{"formula": "B2 NiMn", "case": "+4.5% uniaxial strain parallel to [001]", "xc": "BLYP", "lowest optical phonon at the zone centre (negative if imaginary) [cm⁻¹]": 202.6}
{"formula": "MgMnCo2", "sg": "P4/mmm", "case": "-2.25% isotropic strain within the (001) plane", "xc": "PET-OMat-S (machine-learned potential)", "lowest optical phonon at the zone centre (negative if imaginary) [cm⁻¹]": 189.1}
{"formula": "Pd2AgGa", "sg": "P4/mmm", "xc": "PET-OMat-S (machine-learned potential)", "lowest optical phonon at the zone centre (negative if imaginary) [cm⁻¹]": 91.54}
{"formula": "Zr4FeNi", "sg": "P4/mmm", "xc": "HSE", "remark": "doubtful", "lowest optical phonon at the zone centre (negative if imaginary) [cm⁻¹]": -276.6}